First-principles data

Q: What does r²SCAN give for hexagonal Ge2 Sb1 Ti6 (space group P6̄2m, No. 189)?
A: The energy of formation is -0.6 eV per atom.